Computed values

| crystal | space group | case | functional | result |
|---|---|---|---|---|
| Pb₄SnS₅ | R3̄m, no. 166 | +2.25% shear strain between [11-20] and [1-100] | r2SCAN | average nearest-neighbor distance ⟨dNN⟩ 2.945 Å; shortest Pb–neighbor distance in the first coordination shell 2.962 Å; longest Pb bond length in the first coordination shell 3.007 Å |
| BaCo2Ge | P63/mmc | - | PBEsol | E_f -0.2 eV per atom |
| InAlSe₂ | P4/mmm, no. 123 | on the lattice of InSbSe2 | revTPSS | near-Fermi-level density of states (DOS, window half-width ≈ 0.2 eV) 0.523 states/eV per atom; average band velocity magnitude at EF 7.221 10⁵ m/s |
| Ir₃B₂ | Imma, no. 74 | -1.5% uniaxial strain along [001] | r2SCAN | lattice parameter along the a axis 2.856 Å; lattice constant b 5.737 Å; lattice constant c 14.30 Å; calculated density 16.96 g/cm^3; average nearest-neighbor distance ⟨dNN⟩ 2.110 Å; shortest Ir–neighbor distance in the first coordination shell 2.060 Å |
| Tl₂NaLaF₆ | I4/m, no. 87 | - | HSE06 | calculated band gap 5.1 eV |
| NaCl-type CrC | - | - | PBEsol | V/N 8 Å3/atom |
| Ru₄IrCoSi₂ | P4̄m2, no. 115 | - | PET-OMat-S (machine-learned potential) | E_f 0.0 eV per atom |
| PI₅ | P4/nmm, no. 129 | at 2 GPa | r2SCAN+D3(BJ) | V/N 36 Å3/atom |